First-principles data

CoSi thermal ALD with alternating Co(CO)₃(NO) and Si₂H₆ pulses, Co(CO)₃(NO) first, on CoSi(100) with mixed Co–Si termination, doses: 10 Pa for 2 s then 100 Pa for 10 s, with 5 s purges by a mean-field microkinetic model on optB88-vdW//rev-vdW-DF2 (worse than guessing on published processes) (remark: this model missed its lab check; growth from the precursor alone may be false; the model has no sink for the precursor's carbon, so any that stays limits growth; saturation is unsure, as dense layers rebuild the surface; self-limited growth, off the film's composition, with solid SiO2 favoured; the precursor alone deposits more if its residues can form a compound; growth that counts as self-limited may still rise with the dose) -> net Co growth per cycle (300 °C) 1.5 atoms/nm², net Si growth per cycle (300 °C) 3.0 atoms/nm², net Co growth per cycle (400 °C) 2.3 atoms/nm², net Si growth per cycle (400 °C) 4.6 atoms/nm²
thermal CoSi₂ ALD on Si-terminated CoSi₂(111) with the β-diketonate precursor Co(acac)2 pulsed before the co-reactant SiH₄, doses: 10 Pa for 2 s then 100 Pa for 10 s, with 5 s purges, acac: acetylacetonate by a mean-field microkinetic model on optB88-vdW//rev-vdW-DF2 (worse than guessing on published processes) (remark: this model missed its lab check; growth from the precursor alone may be false; the model has no sink for the precursor's carbon, so any that stays limits growth; saturation is unsure, as dense layers rebuild the surface; no growth of CoSi2, with solid SiO2 favoured; that may be false, as this functional puts deposition too far uphill) -> net Co growth per cycle (100 °C) 0.00 atoms/nm², net Si growth per cycle (100 °C) 0.00 atoms/nm², net Co growth per cycle (200 °C) 0.00 atoms/nm², net Si growth per cycle (200 °C) 0.00 atoms/nm², net Co growth per cycle (300 °C) 0.00 atoms/nm², net Si growth per cycle (300 °C) 0.00 atoms/nm²